Calculated properties

At the HSE06 hybrid DFT level, a nitrogen interstitial complexed with a germanium atom occupying a gallium lattice site in wurtzite gallium(III) nitride (P6₃mc, hexagonal) (charge +1, spin 1/2, about C1 symmetry, nucleus: N with 4 Ga at 1.93 to 1.96 Å, 2.82 Å from the atom with the most spin) shows a nitrogen-14 hyperfine interaction tensor eigenvalue closest to zero of 6.18 MHz, a ¹⁴N principal hyperfine coupling constant (middle by magnitude) of 6.23 MHz, a ¹⁴N hyperfine A-tensor eigenvalue with the largest absolute value of 12.1 MHz and a core-polarization correction to the ¹⁴N Fermi-contact hyperfine coupling of -1.80 MHz.

According to HSE06 hybrid DFT, a tungsten atom occupying a hafnium lattice site complexed with a sulfur atom occupying an oxygen lattice site in monoclinic hafnia (charge +1, spin 1/2, on the O site with 4 Hf at a mean 2.20 Å, about C1 symmetry, nucleus: Hf with 7 O at 2.03 to 2.24 Å, 3.23 Å from the atom with the most spin) (remark: hardly checked against measurements for such a metal; the isotropic part lacks core polarization) has an isotropic component of the ¹⁷⁷Hf hyperfine tensor of 9.84 MHz and a ¹⁷⁷Hf anisotropic hyperfine parameter b (A∥ = a + 2b) of 0.51 MHz.

According to PBE0-D3(BJ)//ωB97X-D3(BJ), the gas-phase protolysis Ni(acac)2 + (CH3)3CNH2 → Ni((CH3)3CNH)(acac) + Hacac (Hacac: acetylacetone (enol), acac: acetylacetonate) (remark: the same calculation in ωB97M-V missed its lab check on transition metals' reaction enthalpies; a ground state's spin is unsure) has an enthalpy change from reactants to products at 298 K of 108.9 kJ mol⁻¹.

At the HSE06 hybrid DFT level, a calcium atom occupying an aluminum lattice site in α-aluminum oxide (R3̄c, rhombohedral) (charge +1, spin 1, about C1 symmetry, nucleus: O with 4 Al at 1.87 to 2.16 Å and 1 O at 2.14 Å, with the most spin, mean of 2 alike) shows a local p-channel spin population (PAW-sphere projection) of 0.399 electrons.

At the scalar-relativistic r2SCAN level, a single gas-phase pair of neutral Ta and Pb atoms (lowest electronic state found, interaction energy divided by the bare nuclear Coulomb repulsion) (remark: not checked against measurements) shows a screening function at an interatomic distance of 0.45 Å of 0.0411, a screening function at an interatomic distance of 0.5 Å of 0.0319, a screening function at an interatomic distance of 0.6 Å of 0.0197, a screening function at an interatomic distance of 0.7 Å of 0.0127, a screening function at an interatomic distance of 0.8 Å of 0.00846 and a screening function at an interatomic distance of 0.9 Å of 0.00574.

At the transition-state theory with Eckart tunneling on PW6B95-D3(BJ)//ωB97X-D3(BJ) level, the homogeneous gas-phase silylation step VCl₄ + SiH₂Cl₂ → V(SiHCl₂)Cl₃ + HCl (remark: not checked against measurements; spin-contaminated) shows a log₁₀[k∞(100 °C)/(cm³ molec⁻¹ s⁻¹)] of -35.2, a log₁₀[k∞(200 °C)/(cm³ molec⁻¹ s⁻¹)] of -30.7, a log₁₀[k∞(300 °C)/(cm³ molec⁻¹ s⁻¹)] of -27.8 and a log₁₀[k∞(400 °C)/(cm³ molec⁻¹ s⁻¹)] of -25.7.

According to RPBE on r2SCAN geometries, the recoil ejection of H from the surface of Si(110), with one H on each top Si atom, then modified (added H: 1.6 per nm²) (kick along the outward normal to the H atom, which has 1 H-Si bond to the surface and is outermost, 1.25 nm² cell at 0 K) (remark: the same calculation in r2SCAN missed its lab check on differences between elements' cohesive energies) has an energy to remove a neutral H atom to infinity without relaxation of 3.50 eV.

According to HSE06 on r2SCAN+rVV10 geometries, a bilayer of α-In2Se3-type Ga2Te3 (fourfold side down) on α-In2Se3-type Ga2Te3 (fourfold side up) in AcBbA BaAcB stacking (site letters run upward through the stack, cations lowercase and anions uppercase) (remark: not checked against measurements; a layer's own planes slip at some shifts, so it may keep its form only by symmetry) has a computed bandgap energy of 0.7 eV.

At the ωB97X-D3(BJ) level, gaseous SnH3(hmds)⁻ (doublet, anion of: (bis(trimethylsilyl)amido)trihydridotin) shows a zero-point vibrational energy of 6.718 eV.

According to DD-RSH-CAM, a gold atom occupying an aluminum lattice site in cubic aluminum antimonide (F4̄3m, cubic) (remark: a further charge may be stable) has a highest stable charge q of 0.00 e and a lowest stable net charge of -2 e.

At the rev-vdW-DF2 level, the reaction CH4* → CH3* + H* on Al/Co-terminated CoAl(110) precovered with 6.6 Al(CH3) per nm² (0.91 nm² cell) (remark: this method missed its lab check on clean surfaces' barriers; the layer rearranges into a higher form than its reference, and a lower one may exist; the barrier may be too high, as the path starts above the reactants' lowest state) shows a reverse barrier height, Eb,rev, from products at infinite separation on the surface of 0.56 eV.

At the RPBE//r2SCAN+rVV10 level, the reaction HfH* + F* + SiH4(g) → HfH2* + SiH3F(g) at the added Hf atom (originally bonded to 6 F) on HfF₄(100) surface with one added formula unit of HfF₄ (1.52 nm² supercell) (remark: not checked against measurements) shows a ligand-uptake reaction energy of 0.87 eV.

At the LAK on r2SCAN geometries level, an O atom (bonded to 2 In and 1 Ga; 3.85 Å from the defect) at an O vacancy holding one H (charge +1; as H on metal; the missing O was bonded to 3 In and 1 Ga; nearest metals Ga at 1.9 Å, In at 2.3 Å, In at 2.6 Å, In at 2.7 Å and Ga at 3.6 Å) in amorphous indium gallium oxide with an atomic In:Ga ratio of 1:1 (remark: such values missed their lab check; a learned potential made the glass) shows a ¹⁷O C_Q of 5.31 MHz.

According to HSE06 on r2SCAN geometries, a Zn atom (bonded to 4 O; 3.96 Å from the defect) at an O vacancy with one H 2.5 Å away (charge -1; as H on metal; the missing O was bonded to 1 Ga and 3 Zn; the metals nearest to the vacant site are Ga at 1.6 Å, Zn at 1.6 Å, Zn at 1.7 Å, Zn at 2.5 Å and Ga at 3.2 Å) in amorphous gallium zinc oxide with an atomic Ga:Zn ratio of 1:5 (remark: such values missed their lab check; a learned potential made the glass; metals trap two of the electrons, and in HSE06 such forms are almost never as stable as charge +1) has a zinc-67 quadrupolar coupling C_Q of -14.0 MHz.

According to r2SCAN meta-GGA, a Ga atom (bonded to 5 O; 3.63 Å from the defect) at an O vacancy holding two H (charge +2; as one H on metal and a hydroxyl; the missing O was bonded to 3 In and 1 Zn; nearest metals In at 2.1 Å, In at 2.1 Å, Zn at 2.5 Å, In at 2.6 Å and Zn at 3.2 Å) in amorphous indium gallium zinc oxide with an atomic ratio of In:Ga:Zn = 2:1:3 (remark: such values missed their lab check; a learned potential made the glass; the sign means little, as η is near 1) has a NQCC C_Q for Ga-71 of 9.2 MHz and a quadrupole asymmetry parameter η of 0.98.

According to optB88-vdW//rev-vdW-DF2, [CH₃][N]1[Si]2[N]([CH₃])[C]12[CH₃]* → cyclo[C(CH₃)N(CH₃)SiN(CH₃)]* over Co(0001) (remark: the same calculation in rev-vdW-DF2 missed its lab check; an earlier saddle may be higher; further bonds break past the saddle) has a forward barrier Ea,fwd, referenced to the adsorbed reactant of 0.70 eV.

According to PBEsol on r2SCAN+rVV10 geometries, (Sb, Li) co-doped anatase TiO₂ (3 Sb_Ti + 1 Li_Ti in 16 f.u.) (most stable configuration found, fully relaxed cell, C2 symmetry, ideal anatase axes with a ≤ b) (remark: this method missed its lab check) has an electronic contribution to the permittivity along a of 5.78, an ε^∞_bb of 5.78 and a high-frequency dielectric constant along c of 5.54.

At the r2SCAN+rVV10 level, one F atom on free-standing monolayer 1H-WS₂ with two S vacancies, one in each face and as close as they can be (where the atom lands) shows an out-of-plane distance from the sheet's midplane of 1.37 Å, a QTAIM charge of F of -0.71 e, a local moment of F in the PAW sphere of 0.00 μ_B, a closest F···W contact distance between guest and sheet of 2.19 Å, a maximum atomic displacement in the sheet of 0.15 Å and a total spin magnetic moment of 1 μ_B.

According to B2GP-PLYP-D3(BJ)//ωB97X-D3(BJ), the gas-phase dissociative ionization e⁻ + BMe2(CH2Ph) → BMe2⁺ + CH2Ph + 2 e⁻ (remark: not checked against measurements; spin-contaminated) has a thermochemical reaction threshold ΔE(0 K) of 9.97 eV.

At the r2SCAN+rVV10 level, Sn(NMe2)4 adsorbed on a free monolayer of WSe2 (molecular adsorbate, areal density 0.66 nm⁻²) shows a shortest non-bonded adsorbate H to surface Se distance of 2.93 Å, a largest change in tin-nitrogen bond length on adsorption of 0.011 Å and a largest change in carbon-hydrogen bond length on adsorption of 0.011 Å.

According to HSE06 hybrid DFT, Sb on Hf's site in HfZrO4 (Pc) (net spin 0 μB at charge +1 and 1 μB at charge 0) (remark: one charge is never the lowest (negative U); such values missed their lab check) has a lattice relaxation energy in charge state +1, starting from the relaxed structure of charge state 0 of 1.48 eV, a Huang–Rhys factor for lattice relaxation after the charge-state change 0 → +1, evaluated in charge state +1 of 32, an effective vibrational quantum ħΩ at charge +1 along the generalized coordinate Q between charge states +1 and 0 of 41 meV, a lattice relaxation energy in charge state 0, starting from the relaxed structure of charge state +1 of 1.52 eV, a Huang–Rhys factor for lattice relaxation after the charge-state change +1 → 0, evaluated in charge state 0 of 38 and an effective vibrational quantum ħΩ at charge 0 along the generalized coordinate Q between charge states +1 and 0 of 36 meV.

At the r2SCAN meta-GGA level, V_O near the interface of orthorhombic HfO₂ with its (100) face on amorphous SiO₂ (1.8 Å into the orthorhombic HfO2 from interface 1, at a site bonded to 3 Hf, Fermi level at the VBM of orthorhombic HfO2, against O2 molecules) (remark: one site in one model; the defect moves or rebonds away from this site; not checked against measurements) shows a formation energy (q = +2) of -1.61 eV.

According to rev-vdW-DF2, the dissociation of adsorbed CH₃OH into adsorbed CH₃O and H on F-precovered Ru(0001) (11.8 F atoms per nm²) (supercell area of 1.02 nm²) (remark: the barrier may be too high, as the path starts above the reactants' lowest state) has a dTS(O-H), breaking bond of 1.45 Å, a transition-state imaginary-mode wavenumber with immobile slab atoms, sign dropped of 1202 cm-1, a net atomic Bader charges summed over the adsorbate in the transition state of -0.11 e and a ZPE(TS) − ZPE(reactant state) of -0.22 eV.

According to r2SCAN meta-GGA, Cl-on-Mo substitution at the tetragonal-MoSi₂(110)/Ru(0001) coincidence interface (most strongly compressed Mo site, area per solute 1.24 nm², surface cells matched 7:19, θ = 4.2°, ε(Ru) = 1.6% and 1.3%) (remark: not checked against measurements; an idealized interface, with no sites tried inside the Ru) has an E_seg vs. substitutional solute in bulk MoSi₂ (E_seg < 0: segregation favored) of -2.00 eV.